Ti2Au3 (P4/nmm); DFT (r2SCAN); magnetic moment: 0.00 μB per atom
C6H10CuLi2O11 (P-1); r²SCAN+rVV10; magnetic moment: 0.03 μB per atom